formula	symmetry	system	theory	remark	emission FWHM at 300 K for hole capture in charge state -1 [eV]
zincblende Ge0.5Si0.5	F-43m	Ge-site O (O_Ge)	hybrid DFT (HSE06)	a less sure level	0.25